monoclinic SrCaN$_{4}$ [C2, no. 5] by r²SCAN → 44 component of the elastic stiffness tensor in Voigt notation 49.3 GPa, 55 component of the elastic stiffness tensor in Voigt notation 41.2 GPa, 66 component of the elastic stiffness tensor in Voigt notation 32.5 GPa, 15 component of the elastic stiffness tensor in Voigt notation -22.2 GPa, 25 component of the elastic stiffness tensor in Voigt notation 13.2 GPa, 35 component of the elastic stiffness tensor in Voigt notation -1.9 GPa
Mg3Ni9C2P [P-3m1] by r²SCAN → Ni 3d orbital occupancy per atom 8.9, mean energy of the filled nickel 3d states measured from the Fermi level -2.17 eV, C 2p orbital occupancy per atom 3.6, mean energy of the filled carbon 2p states measured from the Fermi level -5.91 eV, P 3p orbital occupancy per atom 4.1, mean energy of the filled phosphorus 3p states measured from the Fermi level -5.42 eV
orthorhombic La$_{2}$Pd$_{4}$In$_{3}$ [Cmce, no. 64] by r²SCAN → (ρλ)_max (worst transport axis) 25.7 ×10⁻¹⁶ Ω m²
monoclinic MgZn$_{3}$Al [P2$_{1}$/m, no. 11] by r²SCAN → imaginary part of the dielectric constant due to interband transitions at 0.5 eV 90, imaginary part of the dielectric constant due to interband transitions at 0.75 eV 78, imaginary part of the dielectric constant due to interband transitions at 1 eV 69, imaginary part of the dielectric constant due to interband transitions at 1.25 eV 59, imaginary part of the dielectric constant due to interband transitions at 1.5 eV 53, imaginary part of the dielectric constant due to interband transitions at 2 eV 40
triclinic C$_{13}$H$_{13}$FO$_{4}$S [P$\bar{1}$, no. 2] by r2SCAN+rVV10 → EFG tensor eigenvalue V$_{zz}$ for S -20.4 ×10²¹ V/m², S-site field-gradient asymmetry parameter 0.23, S quadrupolar coupling constant C$_{Q}$ (absolute value) 34.2 MHz, maximum sulfur nuclear quadrupole resonance (NQR) frequency 17.3 MHz, EFG tensor eigenvalue V$_{zz}$ for F 27.4 ×10²¹ V/m², F-site field-gradient asymmetry parameter 0.16
Sr2PdCuSb2 [P-6m2] by r2SCAN+rVV10 (remark: metallic, and in good metals electrons carry most of the heat) → bulk-to-shear modulus ratio 1.89, longitudinal speed of sound 4.06 km s⁻¹, transverse speed of sound 2.26 km s⁻¹, v$_{m}$ 2.52 km s⁻¹, Debye temperature T$_{D}$ 252 K, minimum lattice thermal conductivity κ$_{min}$ 0.54 W/(m K)
tetragonal Pd$_{2}$AgAl$_{3}$ [P4/mmm, no. 123] by r²SCAN → wavelength at the reflectance minimum 690 nm, reflectivity at the dip 43 %
hexagonal MoN$_{2}$ (molybdenum dinitride) [P$\bar{6}$m2, no. 187] by r²SCAN → splitting of the top two valence bands 2.39 eV